Relaxed structures from a DFT study of these cases:
- a Ge dangling bond (backed by three Ge) with added F near the interface of GeO2 on Ge(001) (model 2)
- a Ge dangling bond (backed by three Ge) near the interface of GeO2 on Ge(001) (model 2)

They can include metastable forms and reference structures, such as a clean host or a free molecule. Learned potentials proposed many of the starting structures, and made any amorphous part.

A periodic cell (FGe124H3O64), relaxed in r2SCAN:
192
Lattice="11.3532 0 0 0 11.3532 0 -0.3471 0.6245 28.2975" pbc="T T T"
O 11.133 2.553 0.056
Ge 4.597 4.276 0.066
O 6.123 8.138 0.077
O 0.669 8.354 0.19
Ge 7.666 1.72 0.315
O 3.915 9.77 0.35
O 9.874 10.142 0.873
O 9.541 4.528 1.028
Ge 5.166 8.943 1.317
Ge 2.92 5.668 1.399
Ge 11.089 9.001 1.549
Ge 5.845 2.866 1.621
Ge 8.39 5.746 1.632
Ge 8.716 11.287 1.638
Ge 2.253 0.768 1.727
Ge 0.382 2.449 1.734
Ge 1.372 4.412 2.841
Ge 4.104 7.269 2.839
Ge 6.885 10.119 2.801
Ge 9.809 7.318 2.858
Ge 4.176 1.64 2.974
Ge 1.298 10.241 2.993
Ge 9.911 1.517 3.097
Ge 6.976 4.431 3.1
Ge 11.257 5.856 4.238
Ge 5.572 0.168 4.339
Ge 2.707 8.696 4.294
Ge 8.312 8.68 4.271
Ge 8.454 3.003 4.416
Ge 2.788 3.106 4.383
Ge 5.533 5.93 4.375
Ge 11.255 0.138 4.552
Ge 1.282 7.277 5.725
Ge 4.156 10.088 5.748
Ge 1.374 1.637 5.805
Ge 6.981 1.591 5.784
Ge 4.143 4.506 5.823
Ge 9.889 4.45 5.76
Ge 6.993 7.291 5.79
Ge 9.737 10.061 5.79
Ge 2.761 0.182 7.182
Ge 8.384 0.168 7.21
Ge -0.063 3.039 7.208
Ge 5.572 3.045 7.188
Ge 2.698 5.898 7.208
Ge 8.432 5.852 7.166
Ge 5.569 8.702 7.201
Ge 11.196 8.66 7.174
Ge 4.156 1.615 8.61
Ge 9.838 1.6 8.596
Ge 7.003 4.452 8.6
Ge 9.822 7.246 8.63
Ge 4.148 7.287 8.62
Ge 1.289 10.121 8.558
Ge 6.974 10.125 8.638
Ge 1.316 4.455 8.651
Ge 8.42 3.029 9.999
Ge 5.57 5.851 10.038
Ge 2.712 8.723 9.979
Ge 8.388 8.669 10.025
Ge -0.094 11.538 10.026
Ge 5.57 11.573 10.029
Ge 2.741 3.025 10.055
Ge -0.115 5.848 10.066
Ge 6.984 1.659 11.434
Ge 1.339 7.296 11.418
Ge 4.127 10.142 11.39
Ge 9.83 10.082 11.413
Ge 1.318 1.607 11.483
Ge 4.167 4.433 11.495
Ge 9.809 4.414 11.466
Ge 6.964 7.279 11.481
Ge -0.087 8.67 12.838
Ge 5.491 8.727 12.831
Ge 8.369 11.511 12.752
Ge -0.114 3.028 12.905
Ge 8.384 5.828 12.883
Ge 2.752 5.908 12.862
Ge 2.784 11.539 12.868
Ge 5.595 3.039 12.95
Ge 9.761 1.513 14.19
Ge 1.379 10.062 14.226
Ge 6.92 10.171 14.188
Ge 1.326 4.522 14.275
Ge 9.896 7.198 14.251
Ge 4.114 7.343 14.347
Ge 4.215 1.542 14.354
Ge 6.984 4.479 14.423
Ge 8.259 8.568 15.4
Ge -0.055 11.504 15.507
Ge 8.386 2.906 15.642
Ge 2.786 3.089 15.572
Ge -0.107 5.853 15.818
Ge 5.837 6.294 15.774
Ge 2.676 8.698 15.823
Ge 5.627 11.454 15.848
O 7.101 7.465 16.157
H 3.626 3.945 16.529
Ge 1.19 1.769 16.79
O 8.837 9.378 16.849
Ge 10.097 3.993 16.958
Ge 7.052 1.607 17.197
Ge 1.056 7.469 17.309
Ge 4.045 10.123 17.278
Ge 10.385 10.096 17.256
O 5.214 6.199 17.446
O 0.041 2.918 17.534
O 0.016 8.777 17.918
O 5.92 2.735 18.042
Ge 2.594 0.556 18.367
O 9.202 4.259 18.463
O 4.554 8.921 18.517
O 9.991 11.251 18.52
O 1.669 6.616 18.749
Ge 5.285 7.347 18.784
Ge 8.354 0.454 18.918
O 7.317 10.37 18.948
O 3.33 2.034 19.076
Ge 4.985 2.391 19.484
O 1.624 10.995 19.519
O 6.803 7.714 19.593
O 4.396 6.396 19.973
O 5.58 0.877 20.136
Ge 9.86 4.228 20.076
H 8.488 1.149 20.269
O 10.774 5.715 20.273
Ge 1.167 5.9 20.275
Ge 7.282 9.253 20.272
O 10.858 2.827 20.421
O 1.874 4.297 20.564
O 5.161 3.63 20.682
O 8.86 9.066 20.973
O 8.459 3.982 21.07
Ge 5.034 5.294 21.172
Ge 1.106 11.266 21.162
Ge 0.941 3.045 21.399
O 10.751 11.06 21.378
O 1.715 1.503 21.589
O 1.578 6.91 21.641
O 6.329 9.969 21.578
O 6.545 5.854 21.832
Ge 5.72 11.593 21.754
O 1.822 9.972 22.064
Ge 9.739 9.926 22.227
Ge 7.881 4.906 22.425
O 4.004 8.305 22.356
O 3.881 5.395 22.478
O 6.571 1.463 22.633
O 4.219 11.332 22.601
Ge 2.992 6.879 22.668
O 9.232 5.889 22.919
Ge 3.353 9.854 22.857
O 0.434 3.579 22.982
O 10.408 8.586 23.116
O 8.76 10.928 23.274
O 7.401 3.919 23.766
Ge 9.359 7.373 23.817
O 7.707 7.964 23.974
Ge 6.709 2.364 24.123
O 0.614 11.107 24.239
O 2.613 6.976 24.377
H 1.327 10.465 24.403
Ge 0.867 3.269 24.644
O 3.011 9.765 24.594
O 2.512 2.709 24.724
O 5.215 2.746 24.911
Ge 8.433 11.232 24.965
O 7.883 1.531 25.103
O 10.234 7.117 25.291
O 0.687 4.829 25.376
O 5.114 8.091 25.352
Ge 3.365 8.214 25.37
Ge 6.814 8.503 25.384
O -0.169 2.135 25.485
O 7.1 10.227 25.525
Ge 0.065 11.768 25.753
Ge 3.799 2.665 25.9
O 9.807 11.111 26.048
Ge 10.774 5.719 26.155
O 9.361 4.737 26.51
O 7.533 7.59 26.694
O 3.735 1.173 26.817
O 2.544 8.154 26.894
O 3.55 4.026 26.99
O 1.155 11.321 27.054
F 6.346 1.84 27.26
O 5.383 6.032 27.61
O 0.162 6.357 27.594
Ge 2.628 11.763 27.946
Ge 9.192 3.909 28.045
Ge 6.595 7.217 28.124
Ge 1.329 7.588 28.061

A periodic cell (FGe124H3O64), relaxed in HSE06:
192
Lattice="11.3532 0 0 0 11.3532 0 -0.3471 0.6245 28.2975" pbc="T T T"
O 11.14 2.541 0.097
Ge 4.612 4.286 0.091
O 6.167 8.145 0.136
O 0.677 8.332 0.223
Ge 7.687 1.714 0.348
O 3.958 9.801 0.379
O 9.874 10.135 0.91
O 9.547 4.524 1.048
Ge 5.188 8.953 1.347
Ge 2.929 5.674 1.403
Ge 5.859 2.866 1.637
Ge 8.406 5.746 1.647
Ge 11.095 8.998 1.566
Ge 8.73 11.286 1.672
Ge 2.267 0.766 1.757
Ge 0.398 2.443 1.766
Ge 6.895 10.123 2.829
Ge 1.388 4.414 2.854
Ge 4.111 7.274 2.85
Ge 9.819 7.318 2.877
Ge 4.192 1.644 2.993
Ge 1.305 10.236 3.01
Ge 9.927 1.513 3.126
Ge 6.989 4.434 3.115
Ge 11.27 5.855 4.25
Ge 2.716 8.694 4.309
Ge 8.322 8.68 4.287
Ge 5.583 0.172 4.36
Ge 8.464 3.003 4.43
Ge 2.803 3.108 4.394
Ge 5.541 5.933 4.384
Ge 11.27 0.133 4.575
Ge 1.293 7.273 5.737
Ge 1.391 1.637 5.814
Ge 6.994 1.592 5.799
Ge 9.904 4.449 5.77
Ge 4.157 4.508 5.834
Ge 7.004 7.288 5.8
Ge 4.166 10.085 5.759
Ge 9.746 10.056 5.804
Ge 2.775 0.179 7.191
Ge 8.395 0.166 7.221
Ge -0.051 3.036 7.214
Ge 5.583 3.045 7.197
Ge 8.444 5.849 7.172
Ge 2.709 5.895 7.217
Ge 5.581 8.699 7.209
Ge 11.206 8.656 7.183
Ge 4.168 1.613 8.616
Ge 9.851 1.597 8.6
Ge 7.016 4.45 8.605
Ge 9.833 7.241 8.637
Ge 4.161 7.283 8.625
Ge 1.298 10.119 8.561
Ge 6.985 10.122 8.645
Ge 1.328 4.451 8.657
Ge 8.432 3.025 10.001
Ge 5.582 5.847 10.04
Ge 2.722 8.72 9.978
Ge 8.398 8.663 10.028
Ge -0.083 11.534 10.028
Ge 5.582 11.57 10.033
Ge 2.752 3.02 10.058
Ge -0.103 5.843 10.069
Ge 6.995 1.655 11.435
Ge 1.353 7.291 11.415
Ge 4.135 10.138 11.386
Ge 9.841 10.077 11.411
Ge 1.327 1.602 11.483
Ge 4.179 4.427 11.493
Ge 9.819 4.41 11.467
Ge 6.972 7.273 11.482
Ge -0.074 8.665 12.829
Ge 5.494 8.72 12.826
Ge 8.378 11.505 12.75
Ge -0.105 3.022 12.902
Ge 5.604 3.032 12.947
Ge 8.393 5.821 12.881
Ge 2.766 5.902 12.859
Ge 2.794 11.533 12.863
Ge 9.771 1.508 14.186
Ge 9.909 7.196 14.237
Ge 1.389 10.055 14.217
Ge 6.922 10.164 14.178
Ge 4.223 1.536 14.347
Ge 1.337 4.516 14.268
Ge 4.124 7.335 14.347
Ge 6.992 4.472 14.418
Ge 8.269 8.562 15.382
Ge -0.043 11.498 15.498
Ge 8.394 2.9 15.637
Ge 2.796 3.083 15.567
Ge -0.099 5.846 15.801
Ge 5.855 6.286 15.766
Ge 2.674 8.684 15.816
Ge 5.629 11.447 15.836
O 7.138 7.433 16.124
H 3.639 3.941 16.52
Ge 1.197 1.766 16.782
O 8.841 9.394 16.812
Ge 10.108 3.992 16.946
Ge 7.055 1.597 17.186
Ge 10.386 10.092 17.239
Ge 1.049 7.458 17.302
Ge 4.043 10.116 17.258
O 5.249 6.202 17.436
O 0.046 2.914 17.511
O 0.004 8.765 17.884
O 5.928 2.718 18.035
Ge 2.596 0.541 18.355
O 9.225 4.295 18.444
O 4.575 8.91 18.475
O 9.99 11.253 18.489
O 1.635 6.607 18.749
Ge 5.299 7.346 18.772
Ge 8.362 0.448 18.905
O 7.336 10.366 18.959
O 3.353 2 19.06
Ge 4.995 2.385 19.473
O 1.633 10.981 19.507
O 6.8 7.723 19.595
O 4.41 6.397 19.952
Ge 9.839 4.256 20.067
O 5.611 0.898 20.151
H 8.504 1.163 20.243
O 10.755 5.731 20.292
Ge 1.143 5.907 20.281
Ge 7.287 9.252 20.278
O 10.82 2.856 20.431
O 5.141 3.641 20.648
O 1.829 4.302 20.572
O 8.428 4.018 21.041
O 8.852 9.064 20.991
Ge 1.098 11.255 21.139
Ge 5.02 5.293 21.154
Ge 0.909 3.043 21.396
O 10.753 11.035 21.378
O 1.68 1.5 21.545
O 1.576 6.91 21.64
O 6.333 9.976 21.57
O 6.517 5.839 21.845
Ge 5.717 11.591 21.756
O 1.816 9.979 22.056
Ge 9.742 9.914 22.235
O 3.985 8.303 22.349
Ge 7.862 4.905 22.419
O 3.862 5.397 22.448
O 4.204 11.318 22.562
O 6.549 1.434 22.676
Ge 2.985 6.878 22.663
Ge 3.341 9.851 22.842
O 9.203 5.889 22.918
O 0.428 3.531 22.994
O 10.39 8.568 23.121
O 8.793 10.918 23.299
O 7.403 3.901 23.748
Ge 9.343 7.361 23.822
O 7.7 7.953 23.996
Ge 6.715 2.359 24.14
O 0.652 11.085 24.293
O 2.641 6.974 24.375
H 1.39 10.477 24.46
O 3.021 9.756 24.577
O 2.543 2.757 24.731
Ge 0.885 3.265 24.651
O 5.248 2.748 24.964
Ge 8.453 11.234 24.979
O 7.898 1.527 25.101
O 10.206 7.089 25.293
O 0.669 4.828 25.355
O 5.117 8.122 25.381
Ge 3.372 8.217 25.368
Ge 6.82 8.507 25.401
O -0.11 2.125 25.518
O 7.131 10.222 25.534
Ge 0.09 11.76 25.787
Ge 3.812 2.688 25.918
O 9.826 11.125 26.058
Ge 10.774 5.71 26.158
O 9.382 4.719 26.546
O 7.53 7.6 26.711
O 3.718 1.206 26.837
O 2.536 8.163 26.882
O 3.579 4.04 27.013
O 1.172 11.326 27.095
F 6.393 1.785 27.302
O 0.185 6.358 27.574
O 5.394 6.051 27.659
Ge 2.647 11.77 27.973
Ge 9.212 3.902 28.079
Ge 6.614 7.226 28.148
Ge 1.337 7.587 28.055
